O_i in low-density a-InGaZnO4 (ρ = 5.53 g/cm³) (at a site where it rests at charge 0 as a peroxide ion, with O bonded to Zn at 2.00 Å, Ga at 2.05 Å, In at 2.38 Å, and O bonded to Zn at 1.97 Å, Zn at 2.11 Å) was studied in HSE06 (remark: a learned potential made the glass; not checked against measurements, and a related check on crystals missed; the RPA puts such levels lower in energy; one site in one model; includes a lasting rearrangement of the glass), where its charge-state transition level (0/2-) under the CBM equals 1.08 eV.
Within DD-PBE0, an O vacancy in amorphous In-Ga-Zn oxide (In:Ga:Zn = 10:1:1) (mean over sites) (remark: a learned potential made the glass; not checked against measurements; leaves out sites that trap nothing, so probably too deep for the whole film; some of its traps are shallow in r2SCAN, and may ionise in a larger cell) is found to have a charge-state transition level (2+/0) under the CBM of -0.22 eV, a thermodynamic transition level ε(+2/0) measured downwards from the CBM, after any downhill hop in each charge state of -0.41 eV and a depth of the +2/0 charge-transition level below the conduction-band minimum, same site for both charge states of 0.03 eV.
Within DD-PBE0, N on O's site in amorphous In-Ga-Zn oxide (In:Ga:Zn = 1:1:4) (at an O site originally bonded to Ga at 1.84 Å, Ga at 1.88 Å, Zn at 2.02 Å, Zn at 2.25 Å) (remark: a learned potential made the glass; not checked against measurements, and a related check on crystals missed; a single hole may be bound too weakly; one site in one model) is found to have a charge-state transition level (+/0) under the CBM of 0.80 eV and a charge-state transition level (+/0) referenced to the VBM of 2.47 eV.
N on O's site in amorphous Ga-Zn oxide (Ga:Zn = 5:1) (at an O site originally bonded to Ga at 1.85 Å, Ga at 1.85 Å, Ga at 1.89 Å) was studied in HSE06 (relaxed in HSE06) (remark: a learned potential made the glass; not checked against measurements, and a related check on crystals missed; the RPA puts such levels lower in energy; one site in one model), where its charge-state transition level (+/-) under the CBM equals 1.26 eV.
Within HSE06 (relaxed in HSE06), an O vacancy holding one H in amorphous In-Ga-Zn oxide (In:Ga:Zn = 1:1:2) (mean over sites) (remark: a learned potential made the glass; not checked against measurements; the RPA puts such levels lower in energy; some of its traps are shallow in r2SCAN, and may ionise in a larger cell) is found to have a charge-state transition level (+/-) under the CBM of -0.52 eV and a thermodynamic transition level ε(+1/-1) measured downwards from the CBM, after any downhill hop in each charge state of -0.67 eV.
Within HSE06, chlorine substituting for oxygen in amorphous indium gallium zinc oxide (In:Ga:Zn = 2:3:1) (O site originally coordinated by two Ga at 1.87 and 2.04 Å and two In at 2.26 and 2.41 Å) (remark: a learned potential made the glass; not checked against measurements; one site in one model; may include the glass's own relaxation) is found to have a charge-state transition level (+/-) under the CBM of -0.80 eV.
Bi on N's site in free-standing monolayer h-BN was studied in r²SCAN+rVV10 (remark: the conduction band edge is a weakly bound state; such values missed their lab check), where its charge-state transition level (+/0) under the CBM equals 5.25 eV and its charge-state transition level (0/-) under the CBM equals 0.41 eV.
Within HISS, chlorine substituting for oxygen in amorphous indium gallium zinc oxide (In:Ga:Zn = 3:2:1) (3-fold O site, pre-defect distances 1.86/1.95 Å to Ga and 2.15 Å to In) (remark: a learned potential made the glass; not checked against measurements; one site in one model; includes a lasting rearrangement of the glass) is found to have a charge-state transition level (+/-) under the CBM of -0.90 eV.